| compound | symmetry | system | method | remark | γ<sub>surf</sub> [J m⁻²] |
|---|---|---|---|---|---|
| calcium bismuth oxide (Ca<sub>2</sub>Bi<sub>2</sub>O<sub>7</sub>) | No. 227 | (311) facet | DFT (r2SCAN) | - | 1.0 |
| LiNiSn | Pmmn | (102) surface, no spin | DFT (r2SCAN) | - | 0.7 |
| La<sub>3</sub>NBr<sub>3</sub>(210) surface | No. 214 | - | r2SCAN+rVV10 | perhaps lowered by a distortion | 0.6 |
| LiMg<sub>2</sub>CdAlS<sub>5</sub>(101) surface | No. 5 | - | r2SCAN+rVV10 | - | 0.7 |
| Ir5B2P | I4/mcm | (114) surface | DFT (r2SCAN) | perhaps lowered by a distortion | 1.3 |
| Dy<sub>2</sub>O<sub>2</sub>S(0001) surface | No. 164 | - | DFT (r2SCAN) | - | 1.1 |
| NiGe2O6 | Pnma | (101) surface, no spin | DFT (r2SCAN) | - | 1.4 |
| Bi<sub>8</sub>In<sub>3</sub>IrTa<sub>3</sub>SbO<sub>28</sub>(01-1) surface | No. 1 | - | DFT (r2SCAN) | may be polar | 0.9 |
| HfNi3 | Pm-3m | (100) surface, no spin | DFT (r2SCAN) | - | 2.4 |
| Ni3Al2Si3 | Pmmn | (011) surface, no spin | DFT (r2SCAN) | - | 1.6 |
| magnesium palladium silicide (Mg<sub>3</sub>Pd<sub>4</sub>Si) | No. 123 | (110) facet | DFT (r2SCAN) | - | 1.1 |
| FeSi | C2/m | (20-1) surface | DFT (r2SCAN) | - | 1.9 |
| lanthanum actinium zirconium nitride (La<sub>7</sub>AcZr<sub>6</sub>N<sub>14</sub>) | No. 148 | (2-1-13) facet | DFT (r2SCAN) | - | 1.0 |
| potassium lead molybdenum sulfide (KPb<sub>12</sub>MoS<sub>14</sub>) | No. 148 | (01-12) facet | r2SCAN+rVV10 | - | 0.5 |
| intermetallic Ni<sub>2</sub>Sn(11-20) surface | No. 194 | without spin polarization | DFT-PBEsol | - | 1.3 |
| chalcopyrite-type ZnSiP<sub>2</sub>(100) surface | - | - | r2SCAN+rVV10 | - | 1.3 |